First-principles data

1. HfRhPdSn (space group F-43m): r2SCAN+rVV10 density of states within about 0.4 eV of the Fermi energy 0.542 states/eV per atom